DFT results

AlAuS$_{4}$Zn$_{2}$ (I$\bar{4}$2m)
functional: the RPA on the rivals' mixture (on r2SCAN's orbitals)
RPA energy relative to competing phases: 81 meV atom⁻¹

CaIr$_{2}$O$_{6}$(0001) slab (P$\bar{3}$1m)
functional: r2SCAN
E$_{vac}$ − E$_{VBM}$: 5.88 eV

Au$_{2}$GaInO$_{4}$ (P$\bar{3}$m1), start: HSE06
functional: G0W0 from HSE06 (with r2SCAN's spin-orbit coupling added)
lowest direct QP gap from one-shot GW on HSE06 with spin-orbit interaction included: 3.06 eV
E$_{g}$^dir − E$_{g}$ (HSE06+G0W0, with SOC): 1.65 eV

MgFeCrO4 (Imma), (110) surface
functional: r2SCAN+U
cation-site H$_{2}$O adsorption energy: -0.54 eV
cation-site NH$_{3}$ adsorption energy: -0.65 eV
E$_{ads}$(H$_{2}$O) − E$_{ads}$(NH$_{3}$) on a metal or metalloid ion: 0.10 eV

MgMnO$_{6}$Ti$_{2}$(2$\bar{1}$$\bar{1}$3) slab (R3)
functional: r2SCAN+U
cation-site H$_{2}$O adsorption energy: -1.58 eV
cation-site NH$_{3}$ adsorption energy: -1.50 eV
E$_{ads}$(H$_{2}$O) − E$_{ads}$(NH$_{3}$) on a metal or metalloid ion: -0.08 eV

WRu6Ga5 (Cmmm)
functional: r2SCAN
theoretical band gap: 0.00 eV

α'-strontium orthosilicate (Pnma)
functional: DD-r2SCANH with spin-orbit coupling
energy by which the lowest direct gap exceeds the band gap with the DD-r2SCANH functional: 0.00 eV

AsPo$_{2}$Ti$_{2}$ (R$\bar{3}$m)
functional: r2SCAN+rVV10
enthalpy of formation: -0.78 eV atom⁻¹

AgAs$_{2}$Se$_{6}$V (P1)
functional: r2SCAN+rVV10
remark: the magnetic order is undecided
magnetization M: 0.20 μB per atom

As$_{4}$Cd$_{2}$GeSi (I$\bar{4}$)
functional: r2SCAN+rVV10
cell volume per atom: 24.3 Å3/atom

CaF2-type cobalt disilicide(111) slab, ISPIN = 1
functional: r2SCAN
surface formation energy: 1.67 J m-2

P$_{4}$SiSnZn$_{2}$ (I$\bar{4}$)
functional: HSE06
theoretical E$_{g}$^dir: 2.20 eV
ρ: 3.99 g/cm^3
energy relative to the most stable decomposition products: 8 meV atom⁻¹

copper tantalum telluride (P$\bar{4}$3m)
functional: r2SCAN+rVV10
enthalpy of formation: -0.29 eV atom⁻¹

BReTi (P$\bar{6}$2m)
functional: r2SCAN
magnetization M: 0.00 μB per atom

La24DyGa7O48 (Cm)
functional: r2SCAN
enthalpy of formation: -3.38 eV atom⁻¹

SSi$_{3}$Th$_{4}$ (I4/mmm)
functional: r2SCAN
enthalpy of formation: -1.10 eV atom⁻¹